Within TASK, Hf$_3$TaN$_4$ in Pmm2 (+2.25% uniaxial strain along [100]) is found to have a density of states within about 0.2 eV of the Fermi level of 0.285 states/eV per atom.

D019 Ti$_3$In was studied in GGA-PBEsol, where its density of states within about 0.2 eV of the Fermi level equals 0.950 states/eV per atom.